When ordered BiSbTe₁.₅Se₁.₅ (R3m) is calculated with r²SCAN+rVV10, the theoretical density is 6.86 g/cm³, the decomposition energy (negative if stable) is 2 meV/atom and the energy of cohesion is 2.92 eV atom⁻¹. When ordered AgInTe₀.₅Se₁.₅ (C2) is calculated with r²SCAN, the theoretical density is 5.70 g/cm³, the decomposition energy (negative if stable) is 7 meV/atom and the energy of cohesion is 3.04 eV atom⁻¹. We ran r²SCAN on SrCaHf2O6 (Imm2) and found that its theoretical density is 7.27 g/cm³, its decomposition energy (negative if stable) is 20 meV/atom and its energy of cohesion is 7.00 eV atom⁻¹. When sodium tellurite (P2₁/c) is calculated with r²SCAN+rVV10, the theoretical density is 4.40 g/cm³, the decomposition energy (negative if stable) is -53 meV/atom and the energy of cohesion is 3.89 eV atom⁻¹. We ran r²SCAN+rVV10 on Hf3Al3C5 (P63/mmc) and found that its theoretical density is 8.64 g/cm³, its decomposition energy (negative if stable) is -4 meV/atom, its energy of cohesion is 7.08 eV atom⁻¹ and its DOS(E_F) is 0.07 per eV per atom. We ran r²SCAN on Cu₃Ni₇ (C2/m) and found that its theoretical density is 9.30 g/cm³, its decomposition energy (negative if stable) is 55 meV/atom, its energy of cohesion is 4.37 eV atom⁻¹ and its DOS(E_F) is 0.78 per eV per atom. When BaAgIn3 (I4mm) is calculated with r²SCAN, the theoretical density is 6.93 g/cm³, the decomposition energy (negative if stable) is -17 meV/atom, the energy of cohesion is 2.89 eV atom⁻¹ and the DOS(E_F) is 0.40 per eV per atom. We ran r²SCAN on Cu7Au3 (C2/m) and found that its theoretical density is 12.89 g/cm³, its decomposition energy (negative if stable) is 6 meV/atom, its energy of cohesion is 3.78 eV atom⁻¹ and its DOS(E_F) is 0.27 per eV per atom. When C₆Te₂F₁₂ (P2₁/c) is calculated with r²SCAN+rVV10, the theoretical density is 3.37 g/cm³, the decomposition energy (negative if stable) is 325 meV/atom and the energy of cohesion is 4.42 eV atom⁻¹. When BaPdTl (Pbcm) is calculated with r²SCAN, the theoretical density is 8.64 g/cm³, the decomposition energy (negative if stable) is 58 meV/atom, the energy of cohesion is 3.27 eV atom⁻¹ and the DOS(E_F) is 0.55 per eV per atom. We ran r²SCAN on BaCs₂P₂O₇ (R3̄m) (spin-restricted) and found that its theoretical density is 3.99 g/cm³ and its energy of cohesion is 5.16 eV atom⁻¹. When Sc₂CdTe₄ (Fd3̄m) is calculated with r²SCAN+rVV10, the theoretical density is 5.33 g/cm³, the decomposition energy (negative if stable) is 8 meV/atom and the energy of cohesion is 3.97 eV atom⁻¹. In the lab, HgGa2Se4 (I-4) shows a density of 6.18 g/cm³ (defect chalcopyrite). We ran r²SCAN on defect chalcopyrite mercury gallium selenide and found that its theoretical density is 5.95 g/cm³, its decomposition energy (negative if stable) is -31 meV/atom and its energy of cohesion is 2.93 eV atom⁻¹. We ran GGA-PBEsol on Mo₄N₃ (Imm2) and found that its theoretical density is 9.48 g/cm³, its decomposition energy (negative if stable) is -13 meV/atom and its DOS(E_F) is 0.43 per eV per atom. When petedunnite (CaZnSi2O6) (C2/c) is calculated with r²SCAN, the theoretical density is 3.85 g/cm³, the decomposition energy (negative if stable) is 10 meV/atom and the energy of cohesion is 5.87 eV atom⁻¹. We ran r²SCAN+U on V₁₆Mg₃PbO₃₆ (I4) and found that its theoretical density is 4.22 g/cm³ and its decomposition energy (negative if stable) is 57 meV/atom. We ran PBE0 on Sn₇Ti₈CuF₄₈ (I4/mmm) and found that its theoretical density is 3.00 g/cm³ and its decomposition energy (negative if stable) is 28 meV/atom. When silver metaborate (Cc) is calculated with r²SCAN, the theoretical density is 4.38 g/cm³, the decomposition energy (negative if stable) is 63 meV/atom and the energy of cohesion is 5.31 eV atom⁻¹. When Sb₂Se₂S (Pnma) is calculated with r²SCAN+rVV10, the theoretical density is 5.30 g/cm³, the decomposition energy (negative if stable) is 0 meV/atom and the energy of cohesion is 3.11 eV atom⁻¹. Experimentally, GdC2 (I4/mmm) has a density of 6.93 g/cm³ (CaC2 type). We ran r²SCAN on tetragonal gadolinium dicarbide and found that its theoretical density is 6.93 g/cm³, its decomposition energy (negative if stable) is 31 meV/atom, its energy of cohesion is 6.73 eV atom⁻¹ and its DOS(E_F) is 0.26 per eV per atom. As measured, BaPbO3 (perovskite, Pm-3m) has a density of 8.3 g/cm³. We ran r²SCAN+rVV10 on orthorhombic perovskite barium metaplumbate and found that its theoretical density is 8.36 g/cm³, its decomposition energy (negative if stable) is -43 meV/atom and its energy of cohesion is 4.77 eV atom⁻¹. When sodium dihydrogen phosphide (C2/c) is calculated with r²SCAN+rVV10, the theoretical density is 1.59 g/cm³, the decomposition energy (negative if stable) is -15 meV/atom and the energy of cohesion is 2.61 eV atom⁻¹. We ran r²SCAN+rVV10 on CoMn₂B₂ (P4/mbm) and found that its theoretical density is 7.02 g/cm³, its decomposition energy (negative if stable) is 11 meV/atom, its energy of cohesion is 5.33 eV atom⁻¹ and its DOS(E_F) is 0.33 per eV per atom. When MgNi2Ga (Fm-3m) (no spin) is calculated with r²SCAN, the theoretical density is 7.01 g/cm³, the energy of cohesion is 3.77 eV atom⁻¹ and the DOS(E_F) is 0.559 per eV per atom.